| Compound | Space group | Theory | Remark | Result |
|---|---|---|---|---|
| cubic vanadium monoxide | - | r²SCAN+U | in its own antiferromagnetic order | magnetic moment per atom 0.00 μ_B/atom |
| galenobismutite (PbBi$_{2}$S$_{4}$) | - | HSE06+D3 | - | computed minimum direct band gap 1.68 eV |
| α-calcium | - | DFT-PBEsol | - | magnetic moment per atom 0.00 μ_B/atom |
| Rb$_{2}$Zn$_{3}$(SeO$_{3}$)$_{4}$ | #14 | HSE06+D3 | - | computed minimum direct band gap 5.72 eV |